Calculations on chromium(II) iodide (P21) (under uniaxial strain of -1% in the [100] direction) with PBE+D3(BJ) yield a distance from Cr to its farthest first-shell neighbor of 2.735 angstrom and an average lateral strain of 0.286 %.
Calculations on PdCrO2 (C2/m) (under uniaxial strain of -3% in the [010] direction) with LDA yield a distance from Cr to its farthest first-shell neighbor of 1.934 angstrom and an average lateral strain of 0.754 %.
Calculations on CrPd3Co2O6 (C2/m) (under biaxial strain of -1.5% in the (001) plane) with PBEsol yield a distance from Cr to its farthest first-shell neighbor of 1.927 angstrom and a strain along the (001) plane normal of 0.877 %.
With PBE, we obtain for W2MoCrN4 (Cm) (-0.75% biaxial strain in the (100) plane) (remark: doubtful) a distance from Cr to its farthest first-shell neighbor of 2.170 angstrom and a strain along the (100) plane normal of 0.433 %.
Calculations on Cr2SeTe (Amm2) (under biaxial strain of -0.75% in the (100) plane) with PBEsol yield a distance from Cr to its farthest first-shell neighbor of 2.775 angstrom and a strain along the (100) plane normal of 0.928 %.
With PBEsol, we obtain for MoCr3 (Cmmm) a distance from Cr to its farthest first-shell neighbor of 2.991 angstrom.
Calculations on VCrSe2 (C2/m) (under uniaxial strain of +2.4% in the [010] direction) with PBE yield a distance from Cr to its farthest first-shell neighbor of 2.976 angstrom and an average lateral strain of -0.696 %.
With PBEsol, we obtain for ScMo2Cr (P2/m) (+2% biaxial strain in the (100) plane) a distance from Cr to its farthest first-shell neighbor of 2.756 angstrom and a strain along the (100) plane normal of -2.152 %.
Calculations on CrPtTe4 (P2/m) (under an applied pressure of 4 GPa) with rev-vdW-DF2 yield a distance from Cr to its farthest first-shell neighbor of 2.674 angstrom and a volume change of -6.309 %.
With PBEsol, we obtain for WCr3O8 (Cmmm) (-1.6% biaxial strain in the (001) plane) a distance from Cr to its farthest first-shell neighbor of 1.974 angstrom and a strain along the (001) plane normal of 1.337 %.
Calculations on Ti2CrN3 (Immm) (under biaxial strain of -1.6% in the (001) plane) with PBEsol yield a distance from Cr to its farthest first-shell neighbor of 2.060 angstrom and a strain along the (001) plane normal of 1.191 %.
With PBEsol, we obtain for silver chromite (C2/m) (under biaxial strain of -0.75% in the (010) plane) a distance from Cr to its farthest first-shell neighbor of 1.971 angstrom and a strain along the (010) plane normal of 0.586 %.
With PBE, we obtain for CsCrP2Se7 (C2) (under uniaxial strain of +0.5% in the [100] direction) a distance from Cr to its farthest first-shell neighbor of 2.561 angstrom and an average lateral strain of -0.157 %.
With PBE, we obtain for KFeCr2O8 (C2/m) (under biaxial strain of +2% in the (001) plane) a distance from Cr to its farthest first-shell neighbor of 1.687 angstrom and a strain along the (001) plane normal of -1.822 %.
With PBEsol, we obtain for CuCrO2 (C2/m) (-0.5% biaxial strain in the (001) plane) a distance from Cr to its farthest first-shell neighbor of 1.969 angstrom and a strain along the (001) plane normal of 0.307 %.
Calculations on Cr3B4 (Immm) with PBE yield a distance from Cr to its farthest first-shell neighbor of 2.335 angstrom.